Simulation summary

At the LAK with a full core hole on r²SCAN geometries level, an O atom (neighbours Ga at 1.85 Å (which has 5 O), Ga at 2.04 Å (5 O), Zn at 2.05 Å (5 O), In at 2.15 Å (6 O)) in amorphous In-Ga-Zn-O (In:Ga:Zn = 3:2:1) (quenched, defect-free, sample ID 4, 1 eV broadening applied, energy calibrant: measured ZnO peak) (remark: such values missed their lab check; a learned potential made the glass) shows an onset of the O K-edge absorption (where the cross-section reaches 0.25 Mb) of 532.64 eV, a centroid of the O K-edge absorption (over 528 to 548 eV) of 538.84 eV, a peak energy of the O K-edge absorption (1st of 3 peaks) of 535.1 eV, a peak energy of the O K-edge absorption (2nd of 3 peaks) of 537.7 eV and a peak energy of the O K-edge absorption (3rd of 3 peaks) of 540.1 eV.
At the PBE0-D3(BJ) on r²SCAN+rVV10 geometries level, the reaction Si-N + H2S → Si-SH + H-N of one molecule with one Si-N bond in amorphous Si₄₀O₄₀N₁₈C₁₀H₁₄ cell representing SiOCN with 11 at.% H (at one 1.74 Å bond picked for a low transition state, with the attacked Si bonded to 1 O, 1 N and 2 C, and the leaving N to 1 H and 2 Si at angles of 113° and 121° to the bond) (remark: not checked against measurements; the glass is a bond-switching model) shows an energy of the molecule beside the bond before it reacts (relative to the free gas and the empty glass) of -0.47 eV.